{"compound": "bare Mo(110) versus chlorinated monoclinic HfO2(-111), with 2.3 terminal Cl and 6.9 bridging Cl per nm²", "system": "initial uptake of MoOCl4 with no inhibitor, precursor at 10 Pa", "method": "transition-state theory on optB88-vdW//r2SCAN+rVV10 (no better than guessing on published processes)", "remark": "r2SCAN+rVV10 missed its lab check on sticking probabilities; first steps on ideal surfaces, not a film's selectivity; the limits are for a further step that takes 1 s or no time; this approach missed its lab check on selectivity; uptake on Mo(110) may be too high", "lower limit of log10 of the uptake rate on Mo(110) over that on chlorinated HfO2 (250 °C)": 8.2, "lower limit of log10 of the uptake rate on Mo(110) over that on chlorinated HfO2 (400 °C)": 7.6, "lower limit of log10 of the uptake rate on Mo(110) over that on chlorinated HfO2 (550 °C)": 7.1, "upper limit of log10 of the uptake rate on Mo(110) over that on chlorinated HfO2 (250 °C)": 16.4, "upper limit of log10 of the uptake rate on Mo(110) over that on chlorinated HfO2 (400 °C)": 16.6, "upper limit of log10 of the uptake rate on Mo(110) over that on chlorinated HfO2 (550 °C)": 16.7}